Calculated properties

At the GGA-PBEsol level, NaCl-type CaSe (-2% biaxial strain in the (001) plane) (remark: doubtful) shows a mean electron effective mass of 0.36 m_e. At the DFT-LDA level, 2H-SnS2 (P-3m1) (+2% biaxial strain in the (0001) plane, other dimensions held) shows a mean electron effective mass of 0.38 m_e. According to GGA-PBE, tetragonal O4SiTi (I-4m2, #119) (remark: doubtful: the cell's symmetry or starting geometry may have kept it from a lower structure) has a mean electron effective mass of 3.68 m_e. At the PBE+D3(BJ)+SOC level, rock salt BaS (+0.5% biaxial strain in the (001) plane) (remark: doubtful) shows a mean electron effective mass of 0.44 m_e. According to PBE+D4, tetragonal ordered Cs0.5Rb0.5H (P4/mmm, #123) has a mean electron effective mass of 0.48 m_e. According to r2SCAN meta-GGA, rhombohedral BGaP2 (R3m, #160) has a mean electron effective mass of 0.31 m_e. According to GGA-PBEsol, 3C-SiC (F-43m) (+1% uniaxial strain along [110]) (remark: doubtful: the result may have an error that comes from the set-up or the analysis) has a mean electron effective mass of 0.29 m_e. Experimentally, unstrained SiC (cubic, F-43m) has an electron mass of 0.345 m_e (average mass at X valley). According to GGA-PBE, rock-salt CsF (Fm-3m) (at 1 GPa) has a mean electron effective mass of 0.42 m_e.